DFT results

- Au-In-Bi compound Au3In4Bi3 [No. 156], (11-20)-oriented surface, 4.4 Å film: HSE12 (remark: doubtful: it includes the strain energy of another functional's geometry) surface energy per unit area 0.35 J/m^2
- K2Ag2GeS4 [Fddd], (001) surface, 15.5 Å film: LDA (remark: doubtful: it includes the strain energy of another functional's geometry) surface energy per unit area 0.30 J/m^2
- Br4Cs5H(1 1 0) slab [No. 139], 10.7 Å film: r2SCAN+D3(BJ)+SOC (remark: doubtful: it includes the strain energy of another functional's geometry) surface energy per unit area 0.13 J/m^2
- calcium ruthenium phosphide (CaRuP) [No. 129], (1 0 0)-oriented surface, 12.1 Å film: LDA (remark: doubtful: it includes the strain energy of another functional's geometry) surface energy per unit area 1.47 J/m^2
- magnesium cadmium zinc telluride (Mg2CdZnTe4) [No. 160], (11-20)-oriented surface, 4.5 Å film: PBEsol surface energy per unit area 0.27 J/m^2
- Cu8Sn [I4/mmm], (100) surface, 7.8 Å film: r2SCAN+D3(BJ) surface energy per unit area 2.01 J/m^2
- VMnFeAl [F-43m], (110) surface, 8.0 Å film: PET-OMat-S (machine-learned potential) surface energy per unit area 2.40 J/m^2
- Sc-Zr-Ni compound Sc4ZrNi5 [No. 123], (1 1 0)-oriented surface, 6.6 Å film: HSE06 (remark: doubtful: it includes the strain energy of another functional's geometry) surface energy per unit area 1.37 J/m^2
- magnesium telluride (MgTe) [No. 59], (0 1 0)-oriented surface, 14.0 Å film: LAK (remark: doubtful: it includes the strain energy of another functional's geometry) surface energy per unit area 0.28 J/m^2
- rubidium mercury bromide (RbHgBr3) [No. 12], (0 0 1)-oriented surface, 10.2 Å film: rSCAN (remark: doubtful: it includes the strain energy of another functional's geometry) surface energy per unit area 0.07 J/m^2
- titanium zinc nitride (Ti3ZnN) [No. 194], (10-10)-oriented surface, 14.7 Å film: PBEsol surface energy per unit area 2.16 J/m^2
- ordered In0.2Ga0.8P(11-20) slab [No. 160], 7.8 Å film: PET-OMat-S (machine-learned potential) surface energy per unit area 0.65 J/m^2
- Zr-Mo compound ZrMo4 [No. 87], (1 0 0)-oriented surface, 10.7 Å film: PBEsol surface energy per unit area 2.82 J/m^2
- gadolinium manganese oxide (GdMnO3) [No. 62], (0 0 1)-oriented surface, 10.6 Å film: r2SCAN (remark: not the ground state) surface energy per unit area 1.25 J/m^2
- Ni-Cu compound NiCu5 [No. 38], (0 1 0)-oriented surface, 7.5 Å film: PBEsol surface energy per unit area 2.05 J/m^2
- Mn-Fe-Ni compound MnFe5Ni4 [No. 99], (1 1 0)-oriented surface, 6.9 Å film: PBEsol surface energy per unit area 2.76 J/m^2
- Ge3SeTe2(11-20) slab [No. 156], 10.2 Å film: BEEF-vdW (remark: doubtful: it includes the strain energy of another functional's geometry) surface energy per unit area 0.35 J/m^2
- titanium manganese antimonide (TiMnSb) [No. 62], (0 1 0)-oriented surface, 5.7 Å film: LDA (remark: doubtful: it includes the strain energy of another functional's geometry) surface energy per unit area 1.74 J/m^2
- iridium aluminum boride (Ir6Al2B) [No. 225], (1 1 1)-oriented surface, 4.5 Å film: PBEsol surface energy per unit area 2.58 J/m^2
- Mo-Ir compound MoIr [No. 123], (1 1 0)-oriented surface, 5.8 Å film: SCAN+rVV10 surface energy per unit area 3.86 J/m^2
- strontium copper oxide (SrCuO4) [No. 2], (0 0 1)-oriented surface, 18.4 Å film: r2SCAN+D3(BJ) surface energy per unit area 0.80 J/m^2
- cobalt nickel arsenide (CoNiAs) [No. 189], (10-10)-oriented surface, 15.6 Å film: r2SCAN surface energy per unit area 1.55 J/m^2
- MgTi [P4/nmm], (101) surface, 8.2 Å film: PBEsol surface energy per unit area 1.43 J/m^2
- MnAu3 [I4/mmm], (100) surface, 6.0 Å film: BEEF-vdW (remark: doubtful: it includes the strain energy of another functional's geometry) surface energy per unit area 0.98 J/m^2
- GeSY(1 0 0) slab [No. 139], 7.5 Å film: LDA (remark: doubtful: it includes the strain energy of another functional's geometry) surface energy per unit area 1.23 J/m^2
- gadolinium copper germanide (GdCuGe) [No. 194], (11-20)-oriented surface, 8.4 Å film: PET-OMat-S (machine-learned potential) surface energy per unit area 1.40 J/m^2
- lanthanum rhodium palladium germanide (La2RhPdGe4) [No. 38], (1 1 0)-oriented surface, 6.2 Å film: MACE-MPA-0 (machine-learned potential) surface energy per unit area 0.97 J/m^2
- Pt-Pd compound Pt5Pd4 [No. 71], (0 1 0)-oriented surface, 4.1 Å film: PBEsol surface energy per unit area 2.35 J/m^2
- lanthanum palladium nickel germanide (LaPdNiGe2) [No. 129], (1 0 0)-oriented surface, 4.2 Å film: SOGGA surface energy per unit area 1.46 J/m^2
- lutetium gold silicide (LuAuSi) [No. 187], (11-20)-oriented surface, 4.3 Å film: r2SCAN+SOC (remark: doubtful: it includes the strain energy of another functional's geometry) surface energy per unit area 1.56 J/m^2
- C4NbSi2W(11-20) slab [No. 156], 4.7 Å film: HISS (remark: doubtful: it includes the strain energy of another functional's geometry) surface energy per unit area 2.14 J/m^2
- molybdenum chromium carbide (MoCrC) [No. 156], (11-20)-oriented surface, 7.3 Å film: PET-OMat-S (machine-learned potential) surface energy per unit area 3.07 J/m^2